First-principles data

Task: estimate the r2SCAN meta-GGA result for Li6 O6 Te1 (R-3).
Answer: electron density of states mass 0.60 m_e, effective density of conduction states at 300 K 1.2e+19 per cm³, distance to the next conduction band 2.75 eV, hole mass 5.4 m_e, hole density of states mass 20 m_e and effective density of valence states at 300 K 2.2e+21 per cm³

Q: What does r2SCAN + SOC give for Cr2NiRh6 (C2/m)?
A: The magnetic anisotropy constant is 0.84 MJ/m³, the magnetic anisotropy energy is 0.21 meV per magnetic atom and the spin magnetisation is 0.19 T.

Task: estimate the r2SCAN+rVV10 result for CsPdPaSe3 (P21/m).
Answer: nearest neighbours (Pd–Se) 2.56 Å, nearest neighbours (Pa–Se) 2.70 Å and nearest neighbours (Cs–Se) 3.55 Å

Task: estimate the r2SCAN meta-GGA result for Mn1 Mo5 (Cmmm).
Answer: mean Bader basin volume (Mo) 15.9 Å³ and mean Bader basin volume (Mn) 12.2 Å³

Q: What does r2SCAN meta-GGA give for Sr2MgAg2 (C2/m)?
A: The interband ε2 (3 eV) is 2.9 and the interband ε2 (5 eV) is 2.3.

Task: estimate the r2SCAN meta-GGA result for Co1 Ge3 La1 (Cmmm).
Answer: resistivity times mean free path along worst axis 46.7 ×10⁻¹⁶ Ω m² and spin polarisation of current 13 %

Task: estimate the r2SCAN meta-GGA result for Ga1 O2 P1 S2 (C2).
Answer: nearest neighbours (P–O) 1.54 Å, nearest neighbours (Ga–O) 1.89 Å and nearest neighbours (P–S) 2.05 Å

Task: estimate the r2SCAN meta-GGA result for Al3 Pt1 Y1 (Pnma).
Answer: plasma frequency 3.54 eV, rms Fermi velocity 5.08 ×10⁵ m/s, resistivity times mean free path 20.9 ×10⁻¹⁶ Ω m², lowest plasma frequency 2.40 eV, highest plasma frequency 4.94 eV and resistivity times mean free path along best axis 10.9 ×10⁻¹⁶ Ω m²

Task: estimate the r2SCAN meta-GGA result for LaCoIrP2 (I-4m2).
Answer: calculated band gap with spin-orbit coupling 0.00 eV

Task: estimate the r2SCAN meta-GGA result for Ge2 In3 Mg3 Ni1 (P-62m).
Answer: reflectance (450 nm) 59 %, reflectance (550 nm) 65 %, reflectance (633 nm) 66 % and reflectance (650 nm) 67 %

Task: estimate the r2SCAN meta-GGA result for In3 Pt1 Sc4 (P4/mmm).
Answer: states at Fermi level with spin-orbit coupling 0.65 per eV per atom

Task: estimate the r2SCAN+U result for Fe1 O6 Sb1 Zn2 (P21/m).
Answer: net magnetic moment 0.00 μB/atom

Task: estimate the r2SCAN meta-GGA result for C2 Dy1 Ni1 (Amm2).
Answer: bulk modulus 171 GPa

Q: What does r2SCAN meta-GGA give for LaTi2Ga4 (I4/mmm)?
A: The shear modulus is 30.0 GPa, the Young's modulus is 81.2 GPa, the Poisson ratio is 0.35, the density is 6.47 g/cm³, the hydrostatic bulk modulus is 90.6 GPa and the universal anisotropy index is 5.8.

Task: estimate the r2SCAN meta-GGA result for BiCuO2 (C2/m).
Answer: electrons per atom (filled shells, Bi 6s) 1.7, band centre from the valence band top (filled shells, Bi 6s) -9.12 eV, electrons per atom (filled shells, Bi 6p) 1.4, band centre from the valence band top (filled shells, Bi 6p) -4.37 eV, electrons per atom (filled shells, Cu 3d) 9.6 and band centre from the valence band top (filled shells, Cu 3d) -1.12 eV

Q: What does r2SCAN meta-GGA give for Mo1 Nb1 Rh6 (P4/mmm)?
A: The permittivity at 633 nm (ε1) is 2.8 and the permittivity at 633 nm (ε2) is 55.

Task: estimate the r2SCAN + SOC result for K2 Li2 O4 Pd1 (C2/m).
Answer: valence spin splitting 0.00 meV, valence spin splitting coefficient α 0.00 eV Å, conduction spin splitting 0.00 meV and conduction spin splitting coefficient α 0.00 eV Å

Q: What does r2SCAN+rVV10 give for Ag1 Br6 Cs1 Y1 (C2)?
A: The distance to the next valence band of its spin is 0.30 eV.

Q: What does r2SCAN+U give for Bi2 Ga1 Mn1 O6 (P1)?
A: The mean electron effective mass is 1.40 m_e.

Task: estimate the r2SCAN meta-GGA result for Mn1 Pt1 Rh1 Sc1 (F-43m).
Answer: states at the Fermi level 0.35 per eV per atom

Task: estimate the r2SCAN meta-GGA result for Cu1 Ga1 Ir2 (Fm-3m).
Answer: absorption of a small sphere in water (400 to 700 nm) 17 μm²/μm³ and absorption of a small sphere in water (700 to 1350 nm) 7.0 μm²/μm³

Q: What does r2SCAN meta-GGA give for the 193Ir Mössbauer spectrum of Ir1 Mg1 Zn1 (Imma)?
A: The isomer shift against Ir metal (Ir) is 0.14 mm/s.

Task: estimate the r2SCAN+U result for Co3 Mg1 O13 P3 (P-1).
Answer: mean Bader basin volume (Mg) 5.5 Å³, mean Bader basin volume (Co) 8.1 Å³, mean Bader basin volume (P) 2.8 Å³ and mean Bader basin volume (O) 14.2 Å³

Q: What does r2SCAN meta-GGA give for Ca2VO3(AsO4) (Cm)?
A: The r2SCAN gap without the coupling is 3.97 eV.